Task: estimate the SevenNet-l3i5 (machine-learned potential) result for NbRu3 in P63/mmc.
Answer: volume 15.0 Å^3/atom

Task: estimate the DFT-PBEsol result for substitutional P on the O site (site 4 of 4) in K6CuSi2O8 in P-1 (1/16 substitution).
Answer: highest spin magnetic moment among all atomic sites 0.536 μ_B